First-principles data

SevenNet-l3i5 (machine-learned potential) predicts that hexagonal Mg3La3Pd2In (10-10) [No. 189] (13.0 Å film) has a specific surface energy of 0.57 J m-2.
r2SCAN gives cubic NaReF6 (001) [No. 225] (4.2 Å film) a specific surface energy of 0.11 J m-2.
LDA predicts that the (100) surface of CaCo2SiP [I4mm] (3.8 Å film) (remark: doubtful: it includes the strain energy of another functional's geometry) has a specific surface energy of 1.93 J m-2.
r²SCAN+SOC gives tetragonal MgMo2Si2 (100) [No. 127] (9.9 Å film) a specific surface energy of 2.61 J m-2.
MACE-MPA-0 (machine-learned potential) gives the (010) surface of SrCaAuAl [Amm2] (6.5 Å film) a specific surface energy of 0.57 J m-2.
PBEsol predicts that trigonal Nb2W3Mo4 (11-20) [No. 164] (6.7 Å film) has a specific surface energy of 3.28 J m-2.
PBEsol predicts that the (100) surface of U2Ir2In [P4/mbm] (3.8 Å film) has a specific surface energy of 1.87 J m-2.
r²SCAN+SOC gives orthorhombic CaIr2B2 (010) [No. 70] (9.2 Å film) a specific surface energy of 2.01 J m-2.
HSE06 predicts that monoclinic Ga2Al5N7 (100) [No. 12] (9.1 Å film) (remark: doubtful: the cells may differ in a second way, such as a distortion that only some of them made, so their differences needn't come from the stated change) has a specific surface energy of 1.56 J m-2.
LDA gives rhombohedral Au2Sn3 (10-11) [No. 167] (11.7 Å film) (remark: doubtful: it includes the strain energy of another functional's geometry) a specific surface energy of 0.62 J m-2.
LDA predicts that the (110) surface of ScAgZn2 [Fm-3m] (13.5 Å film) (remark: doubtful: it includes the strain energy of another functional's geometry) has a specific surface energy of 1.59 J m-2.
MACE-MPA-0 (machine-learned potential) predicts that monoclinic Sc2MnC2 (010) [No. 12] (9.3 Å film) has a specific surface energy of 1.38 J m-2.
PET-MAD-S 1.6 (machine-learned potential) gives orthorhombic NbIrB3 (001) [No. 63] (4.7 Å film) a specific surface energy of 2.54 J m-2.
r2SCAN gives tetragonal Hf3Mn2Pd (110) [No. 123] (6.7 Å film) (remark: doubtful: the reference from which the result counts may be unsound) a specific surface energy of 1.83 J m-2.
r2SCAN gives the (11-20) surface of Ta3W3Mo [R3m] (11.3 Å film) a specific surface energy of 3.05 J m-2.
HSE12 predicts that orthorhombic La2AuCu (100) [No. 31] (9.3 Å film) (remark: doubtful: it includes the strain energy of another functional's geometry) has a specific surface energy of 0.97 J m-2.
rVV10 gives monoclinic TiNiAl6 (010) [No. 12] (9.8 Å film) (remark: doubtful: it includes the strain energy of another functional's geometry) a specific surface energy of 1.40 J m-2.
r2SCAN predicts that the (110) surface of Zr2FePd [P4/mmm] (4.5 Å film) has a specific surface energy of 1.56 J m-2.
PET-OMAD-S (machine-learned potential) predicts that the (10-10) surface of Pb3Sn3S2Se4 [P-3m1] (10.9 Å film) has a specific surface energy of 0.43 J m-2.
WC predicts that tetragonal CaMgLa2 (110) [No. 123] (5.7 Å film) (remark: doubtful: it includes the strain energy of another functional's geometry) has a specific surface energy of 0.81 J m-2.
PET-OMat-S (machine-learned potential) predicts that tetragonal RuCoCu2 (110) [No. 123] (3.5 Å film) has a specific surface energy of 1.90 J m-2.
PBEsol predicts that cubic Ti3Te (111) [No. 221] (7.1 Å film) has a specific surface energy of 1.41 J m-2.
PBEsol predicts that tetragonal VPd7 (100) [No. 139] (7.7 Å film) has a specific surface energy of 2.00 J m-2.
PBEsol predicts that trigonal Au3Ag3In2 (11-20) [No. 156] (4.4 Å film) has a specific surface energy of 0.89 J m-2.